formula	space group	case	functional	result
GaAl3N4	Pm	+2.4% [100] uniaxial strain	PBEsol	E_strain 5.822 meV/atom; tension-positive uniaxial stress 7.396 GPa
anatase hafnia	I41/amd	(001) plane strained biaxially by -0.5%	MACE-MPA-0+D3(BJ) (machine-learned potential)	E_strain 0.563 meV/atom; average in-plane stress (tensile positive) -1.296 GPa
rhombohedral vanadium(III) oxide	-	(10-10) plane strained biaxially by -1%	MACE-MPA-0 (machine-learned potential)	E_strain 1.553 meV/atom; average in-plane stress (tensile positive) -2.364 GPa
Al4As3Sb	R3m	(0001) plane strained biaxially by +1%	GFN1-xTB (tight binding)	E_strain 1.671 meV/atom; average in-plane stress (tensile positive) 1.167 GPa
HgZn3Se2Te2	P3m1	(0001) plane strained biaxially by -1.5%	PBEsol+U	E_strain 3.603 meV/atom; average in-plane stress (tensile positive) -1.468 GPa
MnBi2Te4	-	2D sheet, +6% in-plane biaxial strain	SevenNet-l3i5 (machine-learned potential)	E_strain 31.81 meV/atom; avg. in-plane σ_2D (tension > 0) 3.479 N/m
Hf2Zr2SnS10	P-3m1	(0001) plane strained biaxially by +0.75%	PET-OMAD-S+D3(BJ) (machine-learned potential)	E_strain 1.128 meV/atom; average in-plane stress (tensile positive) 1.167 GPa
WSiC2	I-42d	(001) plane strained biaxially by +1%	MACE-MPA-0 (machine-learned potential)	E_strain 1.643 meV/atom; average in-plane stress (tensile positive) 2.260 GPa
SrTiGeO5	P21/c	(001) plane strained biaxially by -2.4%	MACE-MPA-0+D3(BJ) (machine-learned potential)	E_strain 10.86 meV/atom; average in-plane stress (tensile positive) -5.812 GPa
Al	Fm-3m	+1% uniaxial strain along [111]	EAM (force field)	E_strain 0.441 meV/atom; tension-positive uniaxial stress 0.878 GPa
WMoO6	P21/m	(001) plane strained biaxially by +1.5%	rev-vdW-DF2	E_strain 4.837 meV/atom; average in-plane stress (tensile positive) 4.069 GPa
InSc2AlN4	P-4m2	(001) plane strained biaxially by -0.75%	r2SCAN	E_strain 0.679 meV/atom; average in-plane stress (tensile positive) -1.055 GPa